First-principles data

Al4PAs3 [Amm2] by r2SCAN+rVV10 -> harmonic mean of the directional hole effective masses 0.286 m_0, VRH shear modulus G 46.23 GPa, isotropic Young's modulus in the Voigt–Reuss–Hill (VRH) scheme 116.5 GPa, polycrystalline Poisson's ratio ν (Hill average) 0.260, HV (empirical estimate) 6.980 GPa
14H-silicon carbide, +3% biaxial (10-10) strain at constant perpendicular cell length by GFN1-xTB (tight binding) -> harmonic mean of the directional hole effective masses 1.055 m_0, total energy per atom referenced to zero strain 30.17 meV per atom, mean in-plane stress (negative in compression) 13.42 GPa; vs experiment: unstrained SiC (6H, P63mc): hole mass = 1 m_e (single overall value)
monoclinic ZrGeSiO6 [P2, no. 3], pressurized to 10 GPa by mBJ (remark: doubtful) -> harmonic mean of the directional hole effective masses 4.828 m_0
rhombohedral InAlO3 [R3c, no. 161] by DFT-PBE -> harmonic mean of the directional hole effective masses 2.898 m_0
tetragonal titanium orthosilicate [I41md, no. 109] by DFT-PBEsol -> harmonic mean of the directional hole effective masses 1.624 m_0
MgCdZn2S4 [Amm2], +2.4% biaxial strain in the (010) plane by WC -> harmonic mean of the directional hole effective masses 0.417 m_0
tetragonal AlGe2TaO6 [P4/mmm, no. 123] by DFT-PBEsol (remark: doubtful) -> harmonic mean of the directional hole effective masses 0.443 m_0
wurtzite aluminum antimonide by GLLB-SC -> harmonic mean of the directional hole effective masses 0.254 m_0; vs experiment: AlSb (zincblende, F-43m): hole mass = 0.4 m_e (300 K)
tetragonal strontium titanate [I4/mcm, no. 140], +3% [001] uniaxial strain by DFT-PBEsol (remark: doubtful) -> harmonic mean of the directional hole effective masses 2.856 m_0
monoclinic Y2TaNbO8 [C2, no. 5] by DFT-r2SCAN -> harmonic mean of the directional hole effective masses 1.825 m_0
Ge2SSe [P21/m] by rev-vdW-DF2 -> harmonic mean of the directional hole effective masses 0.480 m_0
orthorhombic ordered Cd0.25Zn0.75O [Amm2, no. 38], +1% biaxial (001) strain at constant perpendicular cell length by DFT-PBE (remark: doubtful: the gap is so narrow that the bands may be inverted) -> harmonic mean of the directional hole effective masses 0.168 m_0
MgTiO3 [C2/m] by DFT-PBE -> harmonic mean of the directional hole effective masses 2.642 m_0
rhombohedral Cd2SnSiO6 [R3, no. 146], lattice fixed to that of Mg2SnSiO6 by DFT-r2SCAN (remark: doubtful) -> harmonic mean of the directional hole effective masses 1.809 m_0
trigonal WMoSeSTe2 [P3m1, no. 156] by GLLB-SC -> harmonic mean of the directional hole effective masses 1.064 m_0
tetragonal CdPbO2 [P4mm, no. 99], pressurized to 1 GPa by r2SCAN+rVV10 (remark: doubtful) -> harmonic mean of the directional hole effective masses 0.689 m_0
tetragonal barium hydride iodide [P4/nmm, no. 129], shear strain of +2.25% between the [100] and [001] directions by DFT-PBE -> harmonic mean of the directional hole effective masses 0.701 m_0, total energy per atom referenced to zero strain 0.793 meV per atom, shear stress 0.373 GPa
tetragonal Al5GaN6 [P4/mmm, no. 123], lattice fixed to that of Al5InN6 by DFT (LDA) (remark: doubtful) -> harmonic mean of the directional hole effective masses 0.572 m_0
monoclinic K2Sn2Se5 [C2/c, no. 15], +2% equibiaxial strain in (010) by mBJ -> harmonic mean of the directional hole effective masses 1.113 m_0
Bi2Sb2Se3Te3 [R3m], +1% uniaxial strain along [11-20] by PBE+D3(BJ) (remark: doubtful: the gap is so narrow that the bands may be inverted) -> harmonic mean of the directional hole effective masses 0.113 m_0
GaAlBN3 [P3m1], at 7.5 GPa by mBJ (remark: doubtful) -> harmonic mean of the directional hole effective masses 0.674 m_0
orthorhombic AgLiTa2O6 [Cmmm, no. 65], pressurized to 12 GPa by RPBE -> harmonic mean of the directional hole effective masses 0.790 m_0
monoclinic ordered PbS0.375Se0.625 [Pm, no. 6], -1.6% equibiaxial strain in (001) by rev-vdW-DF2 (remark: doubtful: the gap is so narrow that the bands may be inverted) -> harmonic mean of the directional hole effective masses 0.144 m_0
rhombohedral IGZO [R3m, no. 160], -1% equibiaxial strain in (0001) by DFT-PBEsol (remark: doubtful) -> harmonic mean of the directional hole effective masses 1.030 m_0